Compound  Case  Method  Remark  Result
H diffusion along the bcc W Σ5[001](310) STGB  -  RPBE  the same calculation in r2SCAN missed its lab check  Q ∥ [001] (incl. any defect formation) 0.35 eV; Q ∥ [1$\bar{3}$0] (incl. any defect formation) 0.61 eV; minimum activation energy over directions, referenced to bulk diffusion 0.15 eV; activation energy of the triple product sδD_gb minus that of bulk diffusion (easiest direction) -0.85 eV
B diffusion along the coincidence interface of W(001) with TiN(001)  8:9 lattice match, 45° rotation, strains of -0.2% and -0.2% in TiN  RPBE  the same calculation in r2SCAN missed its lab check; an idealized interface  Q ∥ [010] (incl. any defect formation) 2.97 eV; Q ∥ [$\bar{1}$00] (incl. any defect formation) 2.97 eV; minimum activation energy over directions, referenced to bulk diffusion 1.40 eV; activation energy of the triple product sδD_gb minus that of bulk diffusion (easiest direction) -2.40 eV
Co diffusion along the coincidence interface of Rh(111) with β-Si3N4(0001)  matched at 25:3 surface cells, rotated by 30°, Si3N4 strained by 2% and 2%  RPBE  the same calculation in r2SCAN missed its lab check; an idealized interface  Q ∥ [$\bar{1}$01] (incl. any defect formation) 2.32 eV; Q ∥ [1$\bar{2}$1] (incl. any defect formation) 2.32 eV; minimum activation energy over directions, referenced to bulk diffusion -0.89 eV; activation energy of the triple product sδD_gb minus that of bulk diffusion (easiest direction) -1.12 eV
Mn grain-boundary diffusion in the (10$\bar{1}$1)[1$\bar{2}$10] symmetric tilt GB of HCP Ru  -  r²SCAN  this method missed its lab check  Q ∥ [1$\bar{2}$10] (incl. any defect formation) 3.87 eV; Q ∥ [10$\bar{1}$$\bar{2}$] (incl. any defect formation) 4.38 eV; minimum activation energy over directions, referenced to bulk diffusion -1.11 eV; activation energy of the triple product sδD_gb minus that of bulk diffusion (easiest direction) -1.35 eV